DFT results

bcc Mo bicrystal containing interstitial F at an asymmetric Σ75 boundary, (3 -4 0)∥(2 -11 10), misoriented by 52.2°, ML-potential energy ranking 67 of 129 (1 = lowest energy), solute loading 0.67 atoms per nm² by r2SCAN → nearest-neighbor F-Mo distance (shortest) 2.11 angstrom, Bader charge on the fluorine solute -0.83 e, Voronoi volume of the F solute 11.0 Å3